crystal, system, method, remark, "Ir 4f7/2 core-level binding energy (CLBE, Fermi-level reference, aligned to one measured peak) [eV]", ΔBE(Ir 4f7/2) vs. the substrate peak [eV]
adsorbate-free Ir(111), "surface Ir atom (bonded to H and 9 Ir; level with the adsorbate-free surface's top heavy atom; one of 2 alike) beside reacted SiH3(NMe2) (split into C2H6NSi (on Ir) and 3 × H (on Ir)), surface coverage 0.98 nm⁻²", PBEsol ΔSCF on r2SCAN+rVV10 geometries, "its lab check passed, but had no case like this; other products may be lower", 60.37, -0.44